Computed values

Q: What does r²SCAN give for NbTaLiRbO<sub>6</sub> (R3) (fixed KLiTaNbO<sub>6</sub> cell) (remark: doubtful)?
A: The directionally averaged hole effective mass (harmonic mean) is 1.844 m0.

Task: estimate the GLLB-SC result for the zirconium titanium oxide ZrTi<sub>3</sub>O<sub>8</sub> (P-4m2) (at a pressure of 16 GPa) (remark: doubtful).
Answer: directionally averaged hole effective mass (harmonic mean) 1.981 m0

Task: estimate the PBE result for the yttrium indium aluminum nitride YInAlN<sub>3</sub> (Imm2).
Answer: directionally averaged hole effective mass (harmonic mean) 0.425 m0

Q: What does r²SCAN give for matlockite-type LaOCl (remark: doubtful)?
A: The directionally averaged hole effective mass (harmonic mean) is 1.676 m0.